[r2SCAN meta-GGA] V2N (P-31m), Ag diffusion via vacancies, occupying the V lattice site, associated with a missing V atom: Bader charge of Ag in the lowest-energy configuration = 0.00 e, local magnetic moment on Ag in the most stable configuration = 0 μB, relaxation volume in the lowest-energy state = 2.0 Å³, shortest Ag–N interatomic distance in the most stable configuration = 2.20 Å, shortest Ag–V interatomic distance in the most stable configuration = 2.60 Å
[rev-vdW-DF2//r2SCAN+rVV10] FeCl2(s) (C2/m), etch reaction FeCl2(s) + en(g) → FeCl2(en)(g) (en = ethylenediamine) (remark: only r2SCAN+rVV10 has a lab check's verdict): total reaction energy per atom removed = -0.05 eV